{"compound": "bare CoSi2(111), ending in a Si-Co-Si trilayer", "system": "ordered monolayer of the phosphonic acid C4H11O3P (R-PO(OH)2 → RPO3H* + ½ H2, R = butyl), areal density 3.28 nm⁻², 2-molecule supercell", "method": "optB88-vdW on rev-vdW-DF2 geometries", "remark": "not checked against measurements; noisy by about 0.05 eV", "surface work function prior to functionalisation [eV]": 5.31}
{"compound": "bare Al(111) surface", "system": "ordered monolayer of the carboxylic acid C5H10O2 (R-COOH → RCOO* + ½ H2, R = butyl), areal density 4.84 nm⁻², 1-molecule supercell", "method": "optB88-vdW on rev-vdW-DF2 geometries", "remark": "not checked against measurements; noisy by about 0.05 eV", "surface work function prior to functionalisation [eV]": 4.26}
{"compound": "uncoated ZrN(100) substrate", "system": "ordered monolayer of the amine C18H39N (R-NH2 → RNH2*, R = octadecyl), areal density 3.18 nm⁻², 1-molecule supercell", "method": "optB88-vdW on rev-vdW-DF2 geometries", "remark": "not checked against measurements; noisy by about 0.05 eV", "surface work function prior to functionalisation [eV]": 2.70}
{"compound": "uncoated RuO2(110) substrate", "system": "ordered monolayer of the thiol C4H10S (R-SH → RS* + H*, R = butyl, H* on a surface anion), areal density 5.1 nm⁻², 2-molecule supercell", "method": "optB88-vdW on rev-vdW-DF2 geometries", "remark": "not checked against measurements; r2SCAN+rVV10's magnetism here may be an artefact; noisy by about 0.05 eV", "surface work function prior to functionalisation [eV]": 5.75}
{"compound": "bare Rh(111) surface", "system": "ordered monolayer of the phosphonic acid C10H6F17O3P (R-PO(OH)2 → RPO3H* + ½ H2, R = 1H,1H,2H,2H-perfluorodecyl), areal density 3.22 nm⁻², 2-molecule supercell", "method": "optB88-vdW on rev-vdW-DF2 geometries", "remark": "not checked against measurements; noisy by about 0.05 eV", "surface work function prior to functionalisation [eV]": 5.47}
{"compound": "bare Ta(110) surface", "system": "ordered monolayer of the thiol C12H10S (R-SH → RS* + ½ H2, R = biphenyl-4-yl), areal density 4.35 nm⁻², 2-molecule supercell", "method": "optB88-vdW on rev-vdW-DF2 geometries", "remark": "not checked against measurements; noisy by about 0.05 eV", "surface work function prior to functionalisation [eV]": 4.99}
{"compound": "bare Nb(110) surface", "system": "ordered monolayer of the carboxylic acid C19H38O2 (R-COOH → RCOO* + ½ H2, R = octadecyl), areal density 5.21 nm⁻², 2-molecule supercell", "method": "r²SCAN+rVV10 on rev-vdW-DF2 geometries", "remark": "not checked against measurements", "surface work function prior to functionalisation [eV]": 4.68}
{"compound": "clean Ta-terminated θ-TaN(0001)", "system": "ordered monolayer of the phosphonic acid C4H11O3P (R-PO(OH)2 → RPO3H* + ½ H2, R = butyl), areal density 3.84 nm⁻², 2-molecule supercell", "method": "BEEF-vdW on rev-vdW-DF2 geometries", "remark": "not checked against measurements", "surface work function prior to functionalisation [eV]": 5.25}